First-principles data

[r2SCAN meta-GGA] hexagonal Mg₃Au₃Al₂ (space group P6₃/mcm, hexagonal): ΔEf = -0.51 eV/atom
[r2SCAN meta-GGA] monoclinic SrCuF₅ (space group C2/c, monoclinic): ΔEf = -2.75 eV/atom
[r2SCAN meta-GGA] monoclinic Na₂MnS₃ (space group C2/m, monoclinic): ΔEf = -1.09 eV/atom
[r2SCAN+rVV10] monoclinic C₆H₁₀Ba₂O₁₂S₂ (space group P2₁/m, monoclinic): ΔEf = -1.22 eV/atom